DFT results

Hg2Zn5S7 (space group I-4m2), -2% biaxial strain in the (001) plane
functional: r²SCAN
atomic volume: 20.9 Å³ per atom

SnPt2S3Se3 (space group P3m1), (0001)-plane biaxial strain: -1.6%
functional: r²SCAN+D3(BJ)
atomic volume: 21.1 Å³ per atom